First-principles data

With r2SCAN+rVV10, we obtain for the etch step (*Si)2(*SiCl)SiCl → the surface without it + SiCl2(g) (SiCl2 leaving, with its neighbour's Cl; doped with As; As in place of a subsurface Si, two bonds from the site) on Si(100)-(2×1):Cl with one Cl per dimer atom (computational cell spanning 1.18 nm² in the surface plane) (remark: for the first to leave a perfect terrace; for very heavy doping, and the dopant's effect is uncertain by about 0.1 eV; its k-points omit Γ, so the gap may be too wide) a calculated band gap Eg of the thin slab after reaction (surface states included, any gas-phase product removed) of 0.21 eV.
Calculations on the reaction O-TaCl2(OH)2* + H2O → O-TaCl(OH)3* + HCl (co-reactant's ligand exchange; following O-H* + TaCl5 → O-TaCl4* + HCl and then O-TaCl4* + H2O → O-TaCl3(OH)* + HCl and then O-TaCl3(OH)* + H2O → O-TaCl2(OH)2* + HCl; the grafted Ta is bonded to one O and one OH of the surface) on α-cristobalite SiO2(101) with 4.9 single silanols per nm² (1.63 nm² cell) with HSE06-D3(BJ)//r2SCAN+rVV10 yield a calculated thin-slab band gap including surface states before the reaction of 5.36 eV, an E_HOMO − E_vac of the slab before the reaction step of -8.53 eV, an E_LUMO of the slab vs. vacuum (before the step) of -3.17 eV, a calculated band gap of the thin slab after the reaction step (surface states included, any gas-phase product removed) of 5.73 eV, a post-reaction HOMO level of the slab relative to E_vac (any gaseous by-product removed) of -8.33 eV and an energy of the slab's lowest unoccupied state relative to the vacuum level after reaction and removal of any gas-phase product of -2.60 eV.
Calculations on the etch step (*Ge)SiBr3 + H2O(g) → *GeH + SiBr3(OH)(g) (H2O breaking the last Si-Ge back bond) on hydrogen-terminated germanium (111) with one Ge-H bond per top-layer atom (computational cell spanning 1.25 nm² in the surface plane) with HSE06-D3(BJ)//r2SCAN+rVV10 (remark: its k-points omit Γ, so the gap may be too wide) yield a calculated band gap of the thin slab before the reaction step, including surface states of 1.82 eV, an E_HOMO − E_vac of the slab before reaction of -5.15 eV, an energy of the lowest unoccupied state of the initial slab, referenced to vacuum of -3.33 eV, a calculated energy gap Eg of the thin slab with its surface states at the transition state of 1.79 eV, a calculated band gap Eg of the thin slab after reaction (surface states included, any gas-phase product removed) of 1.82 eV and an E_HOMO of the reacted slab (E_vac = 0, any gas product removed) of -4.88 eV.
With HSE06-D3(BJ)//r2SCAN+rVV10, we obtain for the etch step (*N)Si(OH)3 + H2O(g) + H2O(g) → *NH + H2O(g) + Si(OH)4(g) (H2O breaking the last Si-N back bond, with a second H2O as the proton's relay; once the site has reacted with 2 H2O; the site also has a dative bond to *NH2) on β-Si3N4(10-10) slab capped with 4.5 NH2/nm² and 4.5 NH/nm² (computational cell spanning 1.32 nm² in the surface plane) a calculated band gap of the thin slab before the reaction step, including surface states of 4.69 eV, an E_HOMO − E_vac of the slab before reaction of -5.67 eV, an energy of the lowest unoccupied state of the initial slab, referenced to vacuum of -0.98 eV, a calculated band gap Eg of the thin slab after reaction (surface states included, any gas-phase product removed) of 4.55 eV, an E_HOMO of the reacted slab (E_vac = 0, any gas product removed) of -5.39 eV and a slab LUMO energy vs. vacuum after reaction, with any gas-phase product removed of -0.84 eV.
Calculations on the etch step (*Si)GeCl3 → *SiCl + GeCl2(g) (GeCl2 leaving; once the site has reacted with 2 Cl2) on Si0.5Ge0.5(100)-(2×1), with one Cl on each dimer atom (at the Ge that starts bonded to Cl at 2.18, Cl at 2.18, Cl at 2.20, Cl at 2.77 and Si at 2.53 Å, whose 2.18 Å bond breaks, whose 2.53 Å bond breaks, 1.22 nm² cell) with HSE06-D3(BJ)//r2SCAN+rVV10 (remark: includes the strain of a crowded layer; its k-points omit Γ, so the gap may be too wide; one random arrangement of the alloy) yield a calculated band gap of the thin slab before the reaction step, including surface states of 1.97 eV, an E_HOMO − E_vac of the slab before reaction of -6.87 eV, an energy of the lowest unoccupied state of the initial slab, referenced to vacuum of -4.90 eV and a calculated energy gap Eg of the thin slab with its surface states at the transition state of 1.83 eV.